Crystal & Case & Method & Remark & Result \\
\hline
amorphous In-Ga-Zn oxide (In:Ga:Zn = 1:1:4) & Ga atom (neighbours O at 1.83, 1.86 and 1.92 Å; H at 1.56 Å; nearest metal Zn at 2.85 Å; 1.56 Å from the defect) at interstitial H (charge -1; as H on metal; nearest metals Ga at 1.6 Å, Zn at 2.6 Å, Zn at 2.9 Å, Zn at 3.0 Å and Zn at 3.0 Å) & LAK on r2SCAN geometries & such values missed their lab check; a learned potential made the glass; usually not the lowest form at this charge & quadrupole coupling C_Q of ⁷¹Ga 22.0 MHz; field-gradient asymmetry η 0.66 \\
amorphous oxide of Ga and Zn in the atomic ratio 2:1 & Ga atom (bonded to 4 O; 3.07 Å from the defect) at an O vacancy holding two H (charge +2; as one H on metal and a hydroxyl; the missing O was bonded to 3 Ga; nearest metals Ga at 1.6 Å, Ga at 2.0 Å, Ga at 2.7 Å, Ga at 3.4 Å and Ga at 3.4 Å) & LAK on r2SCAN geometries & such values missed their lab check; a learned potential made the glass; includes a lasting rearrangement of the glass & quadrupole coupling C_Q of ⁷¹Ga 20.7 MHz \\